Simulation summary

According to HSE, a missing Si atom close to the HfSiO$_4$/Si(001) heterointerface (8.6 Å into the Si from interface 1, the upper (001) face of Si against HfSiO4, at a site bonded to 4 Si) (remark: one site in one model) has a net spin moment, q = 0 of 0.00 μB and a minimum silicon–silicon separation across the vacancy in the 0 charge state of 2.90 angstrom.

According to HSE, In on Si's site with added H near the interface of SiO2 on Si(001) (model 3) (3.4 Å into the Si from interface 1) (remark: one site in one model; the passivant doesn't stay bonded at the defect; its rebonding leaves an atom further out short of a bond; its depth differs with its charge) has a net spin moment, q = -1 of 1 μB and a largest atomic Hirshfeld spin population, on Si, charge state -1 of 0.48 μB.

According to HSE, a regular O atom (as a self-trapping site) near the interface of amorphous Al2O3 on amorphous InGaZn4O7 (5.6 Å into the amorphous InGaZn4O7 from interface 1, at a site bonded to 1 In + 2 Zn) (remark: one site in one model) has a net spin moment, q = +1 of 1 μB and a largest atomic Hirshfeld spin population, on O, charge state +1 of 0.29 μB.

At the HSE level, an O atom in an interstitial position near the boundary between orthorhombic Hf$_{0.5}$Zr$_{0.5}$O$_2$(100) and amorphous SiO$_2$ (0.2 Å into the orthorhombic Hf0.5Zr0.5O2 from interface 1, bonded to 1 Hf + 2 Zr at charge +1, bonded to 1 Hf + 2 Zr at charge -2) (remark: one site in one model; the defect moves or rebonds away from this site) shows a net spin moment, q = -2 of 0.00 μB, a length of the shortest bond formed by the O atom, with Zr, charge state -2 of 2.036 angstrom and an intrinsic atomic orbital (IAO) partial charge of O in charge state -2 of -0.80 e.

According to HSE, V_C near the SiO$_2$/4H-SiC(1-100) interface (5.6 Å into the 4H-SiC from interface 1, at a site bonded to 4 Si) (remark: one site in one model) has a net spin moment, q = -2 of 0.00 μB and a minimum silicon–silicon separation across the vacancy in the -2 charge state of 2.41 angstrom.

At the HSE level, a Si dangling bond (backed by three O) with added S near the interface of SiO2 on Si0.75Ge0.25(110) strained to Si (4.3 Å into the amorphous SiO2 from interface 2) (remark: one site in one model) shows a net spin moment, q = 0 of 1 μB, a length of the shortest bond formed by the S atom, with Si, charge state 0 of 2.084 angstrom, an intrinsic atomic orbital (IAO) partial charge of S in charge state 0 of -0.20 e and a largest atomic Hirshfeld spin population, on S, charge state 0 of 0.81 μB.

At the HSE level, C substituting for O, with H added, near the a-HfO$_2$/a-InGaZnO$_4$ interface (0.9 Å into the amorphous InGaZnO4 from interface 1) (remark: one site in one model) shows a net spin moment, q = +1 of 0.00 μB.

At the HSE level, interstitial H near the interface of Al2SiO5 on GaN(0001) (5.0 Å into the amorphous Al2SiO5 from interface 1, the Ga face, (0001), of GaN against Al2SiO5, bonded to 1 O at charge +1, bonded to 1 Si at charge -1) (remark: one site in one model) shows a net spin moment, q = -1 of 0.00 μB, a length of the shortest bond formed by the H atom, with Si, charge state -1 of 1.437 angstrom and an intrinsic atomic orbital (IAO) partial charge of H in charge state -1 of -0.09 e.

According to HSE, a near-interface V_O–Cl defect in the o-HfO$_2$(100)/a-SiO$_2$ stack (0.3 Å into the orthorhombic HfO2 from interface 1) (remark: one site in one model) has a net spin moment, q = 0 of 1 μB, a length of the shortest bond formed by the Cl atom, with Hf, charge state 0 of 2.456 angstrom, an intrinsic atomic orbital (IAO) partial charge of Cl in charge state 0 of -0.23 e and a largest atomic Hirshfeld spin population, on Si, charge state 0 of 0.56 μB.

According to HSE, a regular As-As bond with added H and F near the interface of Al2O3 on As-terminated In0.5Ga0.5As(001) (1.2 Å into the In0.5Ga0.5As from interface 1, the upper As-terminated (001) face of In0.5Ga0.5As against Al2O3) (remark: one site in one model) has a net spin moment, q = -2 of 0.00 μB.

At the r²SCAN level, an added rhodium atom in amorphous SiOₓ at x = 1.75 (charge +1, mean over cells) (remark: the glass is a bond-switching model) shows a saddle-point net spin moment for migration of 0.0 μB, a nearest-neighbor distance of Rh at the transition state of migration of 2.15 angstrom and a saddle-point strain energy of the amorphous network during migration of 2.32 eV.

According to HSE, an O-vacancy defect with NH added, near the a-Al$_2$O$_3$/a-SiO$_2$ heterointerface (1.2 Å into the amorphous Al2O3 from interface 1) (remark: one site in one model; the passivant doesn't stay bonded at the defect) has a net spin moment, q = +2 of 0.00 μB.

According to HSE, a Ge vacancy near the interface of HfO$_2$/SiO$_2$ on Si$_{0.75}$Ge$_{0.25}$(001) pseudomorphically strained to Si (3.1 Å into the Si0.75Ge0.25 from interface 4, the lower (001) face of Si0.75Ge0.25 against SiO2, at a site bonded to 2 Ge + 2 Si) (remark: one site in one model) has a net spin moment, q = +1 of 1 μB, a shortest Si–Ge separation across the vacancy, charge state +1 of 2.72 angstrom and a largest atomic Hirshfeld spin population, on Si, charge state +1 of 0.54 μB.

According to HSE, an Al vacancy near the interface of SiO2 on the polar faces of Al0.25Ga0.75N (3.9 Å into the Al0.25Ga0.75N from interface 2, the N face, (000-1), of Al0.25Ga0.75N against SiO2, at a site bonded to 4 N) (remark: one site in one model; the defect moves or rebonds away from this site) has a net spin moment, q = +2 of 1 μB, a minimum nitrogen–nitrogen separation across the vacancy in the +2 charge state of 1.42 angstrom and a largest atomic Hirshfeld spin population, on N, charge state +2 of 0.58 μB.

At the HSE06-D3(BJ) on r2SCAN+rVV10 geometries level, one P atom on free-standing pristine monolayer 1H-WSe2 (at the transition state for passing through) (remark: bonds of the sheet break open) shows a total m$_{spin}$ of 1 μB and a computed Γ-point band gap (81-atom sheet supercell) of 0.63 eV.

At the HSE level, V_Ge near the interface of SiO$_2$ on strain-relaxed Si$_{0.25}$Ge$_{0.75}$(001) (9.0 Å into the Si0.25Ge0.75 from interface 2, at a site bonded to 3 Ge + 1 Si) (remark: one site in one model) shows a net spin moment, q = +1 of 1 μB, a minimum germanium–germanium separation across the vacancy in the +1 charge state of 3.67 angstrom and a largest atomic Hirshfeld spin population, on Ge, charge state +1 of 0.30 μB.